formula; case; method; remark; result
a 3-atom Fe cluster on graphene; lowest heaped or upright form; r2SCAN+rVV10; -; "shortest Fe-Fe distance within the cluster 2.25 Å; shortest distance to a surface C atom 2.25 Å; net Bader charge on the cluster 0.96 e; net Hirshfeld spin moment on the cluster 8.9 μB; adhesion energy against the free cluster frozen in this shape (positive if bound) 1.42 eV"
Fe_6 cluster on the bare TiN(111) surface with Ti as the outermost layer; lowest flat-lying form; DFT (PBEsol); "the slab's magnetism may be an artefact; its magnetic state differs between methods"; "shortest Fe-Fe distance within the cluster 2.35 Å; shortest distance to a surface Ti atom 2.36 Å; net Bader charge on the cluster -3.08 e; net Hirshfeld spin moment on the cluster 12.9 μB; adhesion energy against the free cluster frozen in this shape (positive if bound) 16.03 eV"
adsorbed iron cluster of 3 atoms on clean monoclinic HfO2(-111); lowest flat-lying form; r2SCAN+rVV10; -; "shortest Fe-Fe distance within the cluster 2.40 Å; shortest distance to a surface O atom 1.93 Å; net Bader charge on the cluster 0.64 e; net Hirshfeld spin moment on the cluster 8.6 μB; adhesion energy against the free cluster frozen in this shape (positive if bound) 4.56 eV"
adsorbed Fe cluster of size n = 6 on W(110); lowest flat-lying form; r2SCAN+rVV10; -; "shortest Fe-Fe distance within the cluster 2.54 Å; shortest distance to a surface W atom 2.41 Å; net Bader charge on the cluster -0.16 e; net Hirshfeld spin moment on the cluster 18.2 μB; adhesion energy against the free cluster frozen in this shape (positive if bound) 18.45 eV"